Computed values

Compound  Symmetry  Theory  Remark  E_form [eV atom⁻¹]
RhAsTe  Pmn21  HSE06  doubtful: it includes the strain energy of another functional's geometry  -0.7